{"compound": "ZrAg2", "space_group": "I4/mmm", "system": "Ta dopant on a Zr site, site fraction 1/9", "method": "hybrid DFT (HSE06)", "near-Fermi-level density of states (DOS, window half-width ≈ 0.4 eV) [states/eV per atom]": 0.350}
{"compound": "Ba3Nb2TiO9", "space_group": "P-3m1", "method": "SG4", "near-Fermi-level density of states (DOS, window half-width ≈ 0.4 eV) [states/eV per atom]": 0.230}
{"compound": "GeSiC", "space_group": "P-3m1", "system": "neutral Si-on-Ge antisite, 24-site supercell", "method": "LAK", "near-Fermi-level density of states (DOS, window half-width ≈ 0.4 eV) [states/eV per atom]": 0.059}
{"compound": "Pt5Ag4", "space_group": "I4/mmm", "method": "DFT (r2SCAN)", "near-Fermi-level density of states (DOS, window half-width ≈ 0.4 eV) [states/eV per atom]": 0.677}
{"compound": "Rh2NiInB", "space_group": "P2/m", "system": "Se dopant on a B site, site fraction 1/6", "method": "EV93", "near-Fermi-level density of states (DOS, window half-width ≈ 0.4 eV) [states/eV per atom]": 0.500}
{"compound": "Ta4CrCo7", "space_group": "P2/m", "system": "far pair", "method": "MGGAC", "remark": "doubtful: the cells may be in different spin or electronic states, so their differences needn't come from the stated change", "near-Fermi-level density of states (DOS, window half-width ≈ 0.4 eV) [states/eV per atom]": 1.169}
{"compound": "Sc6Ru5Sn", "space_group": "Immm", "method": "hybrid DFT (HSE06)", "near-Fermi-level density of states (DOS, window half-width ≈ 0.4 eV) [states/eV per atom]": 0.301}
{"compound": "La2Pd6BSn", "space_group": "C2/m", "method": "MVS", "near-Fermi-level density of states (DOS, window half-width ≈ 0.4 eV) [states/eV per atom]": 0.471}
{"compound": "La4AsTe7", "space_group": "P-4m2", "system": "neutral Te interstitial, 24-atom cell", "method": "DFT-PBEsol", "remark": "doubtful", "near-Fermi-level density of states (DOS, window half-width ≈ 0.4 eV) [states/eV per atom]": 0.332}
{"compound": "CaF2-type platinum dialuminide", "system": "Zn dopant on an Al site, site fraction 1/16", "method": "AM05", "near-Fermi-level density of states (DOS, window half-width ≈ 0.4 eV) [states/eV per atom]": 0.388}
{"compound": "Co2NiAgAl4", "space_group": "Cmmm", "system": "neutral Ag-on-Al antisite, 32-site supercell", "method": "DFT (LDA)", "near-Fermi-level density of states (DOS, window half-width ≈ 0.4 eV) [states/eV per atom]": 0.477}
{"compound": "TaNb2ReS8", "space_group": "Imm2", "system": "neutral Re-on-S antisite (site 2 of 4), 24-atom cell", "method": "BEEF-vdW", "near-Fermi-level density of states (DOS, window half-width ≈ 0.4 eV) [states/eV per atom]": 0.364}